Crystal  Space group  Case  Method  Remark  Result  experiment
Ti4InAlC2  P-6m2  S substituting for C, 1 in 8  PBE  -  electronic density of states near the Fermi level (within about 0.4 eV) 0.422 states/eV per atom  -
Ni3Cu2  I4/mmm  (110) facet, 5.2 Å thick film  PBEsol  -  electronic density of states near the Fermi level (within about 0.2 eV) 1.492 states/eV per atom; near-E_F spin polarization -73.66 %  -
caesium hexafluorogermanate  Fm-3m  (110) facet, 13.0 Å thick film  MS2  -  electron affinity χ 1.89 eV  -
Zr2GeSi3O12  P2  -  PBEsol  -  mean clamped-ion dielectric constant 2.947; directionally averaged long-wavelength refractive index 1.717  -
ordered K2Se0.5S0.5  P4/mmm  -  r2SCAN  -  shear modulus (VRH average) 9.17 GPa; Hill-averaged Young's modulus 23.69 GPa; ΔH_mix relative to K2Se (Fm-3m) and K2S (Fm-3m) 3.046 meV per atom; ν_VRH 0.292; longitudinal sound speed in the polycrystalline material 3.884 km/s; transverse sound velocity v_t of the polycrystalline aggregate 2.106 km/s  -
Nb2MnSi6  C222  -  PBE  -  electronic density of states near the Fermi level (within about 0.2 eV) 0.270 states/eV per atom; near-E_F spin polarization -51.19 %; largest single-site spin moment (m_max) 0.977 Bohr magnetons  -
rock-salt magnesium monoxide  -  (110) facet, 10.4 Å thick film  r2SCAN+D4  -  electron affinity χ 2.16 eV  MgO (Fm-3m): electron affinity = 0.85 eV
WGe2  I4/mmm  (110) surface, 9.4 Å film  PET-MAD-S 1.6 (machine-learned potential)  -  surface formation energy 1.52 J/m^2  -
Ca2Pd2Ge  Fdd2  (100) facet, 9.9 Å thick film  PBEsol  -  work function φ 3.49 eV  -
In2Ga3PAs4  R3m  (11-20) facet, 8.2 Å thick film  r2SCAN  -  ionization potential 5.26 eV  -
boron nitride  Fmm2  2D form, 1L  optB88-vdW  -  electron affinity χ 1.48 eV  BN (cubic, F-43m): electron affinity = -0.3 eV
NbV2Si6  C222  (001) surface, 6.5 Å film  PBE  -  work function φ 4.20 eV  -
PdSn4  Ccce  (001) facet, 9.6 Å thick film  r2SCAN  doubtful: the cells may differ in a second way, such as a distortion that only some of them made, so their differences needn't come from the stated change  work function φ 4.51 eV  -
Sc3In3Ga2BAl3N12  P3  -  PBEsol  -  electron band mass 0.23 m₀  -
ordered Mg0.25Zn0.75O  Amm2  -  LDA  doubtful: it includes the strain energy of another functional's geometry  enthalpy of formation -1.99 eV atom⁻¹  -
Sr3Zn4Sb4  C2/m  point defect V_Sb^× (6-fold site), 33-atom supercell, referenced to the pure elements  r2SCAN  -  energy of formation -1.16 eV  -